First-principles data

PBEsol ΔSCF on r2SCAN+rVV10 geometries predicts that an N atom (in C6H18N3Zr; bonded to 2 C and Zr; one of 3 alike) of reacted Zr(NMe2)4 (split into C6H18FN3Zr (with F from the slab, with no bond to the surface) and C2H6N (on Si)) on β-phase Si<sub>3</sub>N<sub>4</sub>(0001) with F and NH densities of 6.0 and 6.0 per nm² (areal coverage of 0.67 per square nanometer) (remark: its lab check passed, but had no case like this; other products may be lower) has a binding energy E<sub>b</sub> of the nitrogen 1s level with respect to the vacuum level of the surface without adsorbates (calibrated to one measured line) of 403.42 eV and a nitrogen 1s core-electron binding energy shift (ΔCEBE) from the same level in the substrate of 0.61 eV. HSE06 ΔSCF on r2SCAN+rVV10 geometries gives an N atom (in C16H41HfN4; bonded to H, 2 C and Hf) of reacted Hf(NEt2)4 (turned into C16H41HfN4 (with H from the slab, on O)) on Al<sub>2</sub>O<sub>3</sub> (amorphous, 7.2 surface OH per nm²) (areal coverage of 0.45 per square nanometer) (remark: its lab check passed, but had no case like this; one small patch, and a learned potential made the glass; the surface is metastable, as it has a lower form; other products may be lower) a binding energy E<sub>b</sub> of the nitrogen 1s level with respect to the vacuum level of the surface without adsorbates (calibrated to one measured line) of 404.30 eV. PBEsol ΔSCF on r2SCAN+rVV10 geometries predicts that an N atom (bonded to H and 2 C, and to Cu of the surface) of intact adsorbed HNEt2 on uncovered (111) face of copper (areal coverage of 1.14 per square nanometer) (remark: its lab check passed, but had no case like this) has a BE(N 1s) relative to the Fermi edge with single-line experimental calibration of 399.58 eV. PBEsol ΔSCF on r2SCAN+rVV10 geometries predicts that an N atom (in C6H18N3Zr; bonded to 2 C and Zr, and to Si of the surface) of reacted Zr(NMe2)4 (split into C6H18FN3Zr (with F from the slab, on O and Si) and C2H6N (on Si)) on F-terminated α-cristobalite SiO<sub>2</sub>(101) (4.9 F/nm²) (areal coverage of 0.61 per square nanometer) (remark: its lab check passed, but had no case like this; other products may be lower) has a binding energy E<sub>b</sub> of the nitrogen 1s level with respect to the vacuum level of the surface without adsorbates (calibrated to one measured line) of 405.25 eV. HSE06 ΔSCF on r2SCAN+rVV10 geometries gives an N atom (in C8H20N2OTa; bonded to C and Ta, and to Hf of the surface) of the adsorbed product of the step O-Ta(NtBu)(NEt2)2* + H2O → O-Ta(NtBu)(NEt2)(OH)* + HNEt2 (earlier: Ta(NtBu)(NEt2)3 binds at O-H and loses NEt2 as HNEt2) on hydroxyl-covered monoclinic HfO<sub>2</sub>(-111) with OH densities of 2.3 nm⁻² (terminal) and 2.3 nm⁻² (bridging) (areal coverage of 0.76 per square nanometer) (remark: its lab check passed, but had no case like this; the product may have lower forms) a binding energy E<sub>b</sub> of the nitrogen 1s level with respect to the vacuum level of the surface without adsorbates (calibrated to one measured line) of 401.59 eV. HSE06 ΔSCF on r2SCAN+rVV10 geometries predicts that a surface N atom (bonded to 2 H and Si, and to Cl of the adsorbate; donating an H bond to N; level with the adsorbate-free surface's top heavy atom) beside intact adsorbed ClF3 on Si(100)-(2×1), with one NH2 and one H on each dimer, and every NH2 on the same side of the row (coverage 0.85 per nm²) (remark: at best metastable, as a reacted form is lower) has a binding energy E<sub>b</sub> of the nitrogen 1s level with respect to the vacuum level of the surface without adsorbates (calibrated to one measured line) of 403.82 eV. RPBE ΔSCF on r2SCAN+rVV10 geometries predicts that a surface N atom (bonded to 5 Ti, and to B of the adsorbate; 0.1 Å above the adsorbate-free surface's top heavy atom) beside intact adsorbed BMe3 on bare TiN(100) (coverage 0.86 per nm²) (remark: its lab check passed, but had no case like this) has a BE(N 1s) relative to the Fermi edge with single-line experimental calibration of 397.19 eV and a nitrogen 1s core-electron binding energy shift (ΔCEBE) from the same level in the substrate of -0.03 eV.